Simulation summary

At the DFT-PBEsol level, rock salt Zn0.67Mg0.33O with Al on 8.33% of the cation sites and compensating vacancies on 4.17% of the cation sites (stress-free, one quasi-random Zn26Mg16Al4O48 cell) (remark: not checked against measurements) shows a lattice parameter a of 4.222 Å.

At the DD-RSH-CAM level, vanadium (V, which isn't a vacancy) on Hf's site in 1T-HfS2 in P-3m1 (remark: a charge may not be stable; this method missed its lab check) shows a lowest thermodynamically stable charge state of -2 e.

At the DFT-PBEsol level, the band of the antisymmetric Ti-Cl stretch of Cl bonded to Hf and Ti (mixed with the antisymmetric Hf-O stretch of OH bonded to two Hf; one mode per cell) at the reacting site after the step O-H* + TiCl4 → O-TiCl3* + HCl on hydroxyl-terminated monoclinic HfO2(-111) with 2.3 terminal and 2.3 bridged OH per nm² (slab model with a cell area of 1.3 nm²) (remark: such values missed their lab check in r2SCAN+rVV10; the product may have lower forms; less sure, as it couples to atoms that were held) shows a harm. freq. of 398 1/cm.

At the optB88-vdW on rev-vdW-DF2 geometries level, an ordered monolayer of the carboxylic acid C19H38O2 (R-COOH → RCOO* + H*, R = octadecyl, H* on a surface anion) on bare AlN(10-10) (3.24 molecules per nm², 1 per cell) (remark: this kind of calculation missed its lab check; such changes were mostly too negative) shows a work function change upon coating (vacuum level shift, no band bending) of -1.49 eV.

At the r²SCAN+rVV10 level, the etch step (*Ge)2(*GeH)Ge(OH) + H2O(g) + H2O(g) → (*Ge)(*GeH)Ge(OH)2 + *GeH + H2O(g) (H2O breaking the Ge-Ge back bond, with a second H2O as the proton's relay) on Ge(100)-(2×1), with one H on each dimer atom (1.28 nm² cell) shows a Ge-O distance at the transition state (a bond that the reaction forms) of 1.87 Å, a O-H distance at the transition state (a bond that the reaction forms) of 1.06 Å, a Ge-H distance at the transition state (a bond that the reaction forms) of 1.81 Å, a transition-state O-H bond length, shorter of the two bonds broken of 1.23 Å, an O-H bond length at the saddle point, longer of two broken bonds of 1.41 Å and a scissile Ge–Ge bond length in the transition-state geometry of 3.42 Å.

At the DFT-r2SCAN level, an O atom (bonded to 1 In and 2 Ga; 2.51 Å from the defect) at interstitial H (charge -1; as H on metal; nearest metals Ga at 1.8 Å, In at 2.1 Å, In at 2.4 Å, In at 3.3 Å and Ga at 3.5 Å) in amorphous indium-gallium oxide (1:2 In:Ga) (remark: such values missed their lab check; a learned potential made the glass; usually not the lowest form at this charge; includes a lasting rearrangement of the glass) shows a ¹⁷O C_Q of 5.44 MHz and an EFG tensor asymmetry of 0.37.

At the RPBE on r²SCAN geometries level, vacancy-mediated migration of Os in cubic CHf in Fm-3m (substitutional on the C site, paired with V_C) (remark: not checked against measurements; activation energies built on it missed their lab check) shows an Em (3D) of 2.49 eV and a maximum saddle-point energy of the dopant-moving jumps, with the lowest dopant–vacancy pair as zero of 0.57 eV.

At the ωB97M-V/SMD//B3LYP-D4 level, Si–Cl bond cleavage by F⁻ in Si(SiH3)3–Cl (a cluster model of halogen-etched silicon) in aqueous solution (1 additional explicit water molecule(s), etchant 1 mol/L, associative pathway) (remark: this method missed its lab check; rough, as its top isn't a saddle; with so few waters the barrier may be far off) shows an effective activation Gibbs energy at 25 °C (maximum rise above the lowest preceding minimum, reactants included) of 22.3 kJ/mol, a log10 of the pseudo-first-order Eyring rate constant per bond in s⁻¹ at 25 °C and 1 mol/L etchant of 8.9 and a log_10 of the per-bond second-order Eyring rate constant (M⁻¹ s⁻¹) at 25 °C in the dilute limit of 8.9.

According to PBEsol on HSE06 geometries, Ir incorporated on the Zr sublattice (Ir_Zr) in monoclinic O2Zr in P21/c (charge -2, spin 1/2, about C1 symmetry, nucleus: Ir with 4 O at 1.93 to 2.07 Å and 1 Zr at 2.83 Å, part of the defect and with the most spin) (remark: this charge is never the stable one) has a ∫(ρ↑ − ρ↓) dV over the atom's Voronoi cell of 0.753 electrons.

At the RPBE on r²SCAN geometries level, vacancy-mediated migration of In in hexagonal NbSi2 in P6222 (Si-substitutional, in a pair with V_Si, rich limits at Δμi = 0 or zero vacancy formation energy, whichever is reached first, without other compounds) (remark: the same calculation in r2SCAN missed its lab check; diffusion in real samples may be far faster) shows an activation energy for diffusion including vacancy formation in the niobium-rich limit of 2.13 eV and an activation energy for diffusion including vacancy formation in the silicon-rich limit of 2.92 eV.

At the DFT-r2SCAN level, the La–Y complex (La_Al–Y_Al) in corundum (Al2O3) (in the q = 0 charge state) (remark: such values missed their lab check) shows a defect-induced change in the 1s binding energy of one oxygen atom 4.1 Å from the center of the defect (initial-state model, relative to the perfect crystal) of -0.43 eV.

At the DFT-r2SCAN level, Os incorporated on the Ti sublattice (Os_Ti) in rutile O2Ti (spin state with total moment 2 μB for defect charge +2 and 3 μB for defect charge +1) (remark: depends on the cell's size; the host also self-traps holes; from an extrapolated curve; such barriers missed their lab check, and real ones can be far lower) shows an Eb,p (classical, CC diagram, q = +1 before capture) of 0.02 eV.